Simulation summary

According to HSE06, Te at the As position (6-fold site) in WAs₂ (tungsten diarsenide) [C2/m, #12] (1 of 24 replaced) (remark: doubtful: it includes the strain energy of another functional's geometry) has a substitution energy of 1.64 eV. At the PBEsol level, Pd substituting for Ag (site 2 of 2) in Ag2CuPTe4 [I-4] (1 in 8) shows a substitution energy of -0.08 eV. According to r2SCAN+rVV10, Co substituting for Cr in Cr [Im-3m] (1 in 32) (remark: doubtful) has an electronic density of states near the Fermi level (within about 0.4 eV) of 0.241 states/eV per atom, a spin polarization ratio near the Fermi energy of 45.49 %, a net spin magnetic moment per cell of 3.699 μ_B and a max. atomic spin moment m_s of 2.551 μ_B. According to PET-MAD-S 1.6 (machine-learned potential), a (100)-oriented surface of Pt₅Ti [Cmmm, #65] (film 5.8 angstroms in thickness) has a surface energy σ of 2.40 J/m². According to r2SCAN, P at the As position in AsCo₂Sc₅ [Fmmm, #69] (1 of 4 replaced) has a lattice parameter a of 9.393 Å, a cell length b of 9.396 Å, a length of lattice vector c of 13.36 Å, an average distance from the impurity site to the 8 nearest atoms of 2.820 Å and a lattice volume change on a per-atom basis of -0.533 %. At the r2SCAN+SOC level, a (100)-oriented surface of Ga₄LaTi₂ [I4/mmm, #139] (film 3.4 angstroms in thickness) (remark: doubtful: it includes the strain energy of another functional's geometry) shows a surface energy σ of 1.56 J/m². According to r2SCAN, a neutral Sc-on-Au antisite defect in AuPd₂Sc₅ [I4/mcm, #140] (simulation box of 32 atoms) has an electronic density of states near the Fermi level (within about 0.4 eV) of 1.014 states/eV per atom. At the PBEsol level, a (110)-oriented surface of Rh₃W₂Zn [P4/mmm, #123] (film 7.8 angstroms in thickness) shows a surface energy σ of 2.99 J/m². According to optB86b-vdW, In₂PdRh₃Y₂ [P3m1, #156] has an electronic density of states near the Fermi level (within about 0.4 eV) of 0.627 states/eV per atom. According to MS0, a (010)-oriented surface of AlBiTe₃ [P2₁/m, #11] (film 8.3 angstroms in thickness) (remark: doubtful: it includes the strain energy of another functional's geometry) has a surface energy σ of 0.19 J/m². At the MACE-MPA-0 (machine-learned potential) level, Ta at the Nb position (site 5 of 5) in AsNb₂P [C2, #5] (1 of 16 replaced) shows a substitution energy of 0.26 eV. According to BEEF-vdW, Mo₈Nb [I4/mmm, #139] has a cell volume per atom of 16.1 Å^3/atom. According to HSE06, the neutral Ge vacancy (site 5 of 5) in Ge₁₁Sn [C222, #21] (in the tin-rich limit, using a cell of 24 atoms) (remark: doubtful: it includes the strain energy of another functional's geometry) has an E_f of 2.90 eV. According to PBEsol, a (010) film of HfIn2 (about 14 Å thick, with Al for the outermost In) has an average nearest-neighbor distance of 2.988 Å, a thickness d from the bottommost to the topmost atom of 11.39 Å and a substituent–host NN distance in the slab of 3.096 Å. At the r2SCAN level, Te at the Se position (3-fold site) in Mo₃Se₄ [R3̄, #148] (dopant: Te, 12.5%) shows a lattice parameter a of 9.847 Å, a length of lattice vector c of 11.25 Å, an average distance from the impurity site to the 3 nearest atoms of 2.739 Å and a lattice volume change on a per-atom basis of 1.804 %. At the LDA level, a freestanding sheet of Mo₂S₅Se₃Sn₂ [Cm, #8] (2-layer slab) (remark: doubtful) shows a CBM depth below vacuum of 5.27 eV. According to vdW-DF3-opt2, Au substituting for Pd in BaPd3Ga2 [P6/mmm] (1 in 18) has an electronic density of states near the Fermi level (within about 0.4 eV) of 0.387 states/eV per atom. According to OFR2, a neutral Ca interstitial in Ag₃Ca₄Rh [R3̄m, #166] (simulation box of 32 atoms) has an electronic density of states near the Fermi level (within about 0.4 eV) of 0.519 states/eV per atom. At the r2SCAN level, a neutral Zn vacancy (4-fold site) in Ca2Pt4Zn3Ga [P-4m2] (30-atom cell, from the pure elements) shows an E_f of 1.30 eV. At the HSE06 level, a (112̄0)-oriented surface of Al₆NiRh₃ [P3m1, #156] (film 4.1 angstroms in thickness) shows a work function Φ of 4.57 eV. According to HSE06, a film with its surfaces parallel to the (110) planes of Pd₂Pt₃ (~8 Å thick ({100} of the parent cubic lattice), outermost Pd replaced by Ni) has a computed band gap of 0.00 eV. At the HSE06 level, a neutral Ba vacancy (5-fold site) in Ba4Ag2Ga [R-3m] (28-atom cell) shows an electronic density of states near the Fermi level (within about 0.4 eV) of 0.699 states/eV per atom. According to LDA, a (101)-oriented surface of Li₆S₂Se [I4/mmm, #139] (film 11.9 angstroms in thickness) has an ionization potential of 5.24 eV. At the r2SCAN level, Al₆CoFe₄Ru [Cmmm, #65] shows an average distance from Ru to its 8 nearest neighbors of 2.564 Å. At the HSE06 level, a (110)-oriented surface of Fe₄Ni₅Pd [Pmmm, #47] (film 4.1 angstroms in thickness) shows a magnetic moment of 1.74 μB per atom. According to SevenNet-l3i5 (machine-learned potential), CsIn₂O₂Rb [Cm, #8] (remark: without LO-TO splitting) has a maximum zone-center phonon frequency (no LO-TO splitting) of 292 cm-1. At the r2SCAN level, a (001)-oriented surface of BaPdSi [P2₁3, #198] (film 10.0 angstroms in thickness) shows a work function Φ of 2.92 eV. According to PBEsol, AgGe₂Hf [P4/nmm, #129] has a cell volume per atom of 17.3 Å^3/atom. According to r2SCAN, Sn at the C position (site 1 of 6) in C₆Nb₂Si₃W [P3m1, #156] (1 of 24 replaced) has a substitution energy of 6.44 eV. According to r2SCAN, Cu₂In₂S₃Se₂Zn [Cm, #8] has an E_f of -0.66 eV atom⁻¹. At the PBEsol level, Zn substituting for Au in Ti6PtAu [Pm-3] (1 in 4) shows an electronic density of states near the Fermi level (within about 0.4 eV) of 1.156 states/eV per atom. At the PBEsol level, Zn substituting for Sn in Ba5In2Sn [Fmmm] (1 in 4) shows an electronic density of states near the Fermi level (within about 0.4 eV) of 1.088 states/eV per atom.